First-principles data

crystal, space group, case, method, result, observed
monoclinic Pd7Sn3, "C2/m, no. 12", (001)-plane biaxial strain: +1%, r2SCAN meta-GGA, "N(E) within ~0.2 eV of EF 0.398 states/eV per atom; strain energy per atom 1.633 meV atom⁻¹; average in-plane normal stress (+ tensile, − compressive) 1.523 GPa", -
trigonal Ga7AlTe3Se5, "P3m1, no. 156", under 4 GPa, rev-vdW-DF2, average volume per atom 24.4 Å^3/atom, -
K2LiAlH6, Fm-3m, -, TASK, conduction-band effective mass 0.53 m_0, -
LaIrH6, R-3m, -, TM, orientationally averaged effective hole mass (harmonic average) 0.473 m_0, -
cubic K2TaAlO6, "Fm-3m, no. 225", under uniaxial strain of -3% in the [001] direction, r2SCAN meta-GGA, average volume per atom 11.7 Å^3/atom, -
tetragonal SrMoFeP2, "I-4m2, no. 119", -, PET-OMat-S (machine-learned potential), C44 31.35 GPa; ν_VRH 0.333; aggregate compressional wave velocity VP 4.516 km/s; polycrystalline transverse sound velocity 2.258 km/s; Debye temperature from elastic constants 284.3 K, -
hcp lanthanum metal, "P6_3/mmc, no. 194", -, HSE06 hybrid DFT, calculated band gap Eg 0.00 eV, "La (fcc, Fm-3m): band gap 0 eV (a metal, no gap)"
rhombohedral ZnInAsSe, "R3m, no. 160", (0001)-plane biaxial strain: +1.5%, GGA-PBEsol, "median optical transition energy 3.272 eV; strain energy per atom 3.858 meV atom⁻¹; average in-plane normal stress (+ tensile, − compressive) 1.653 GPa", -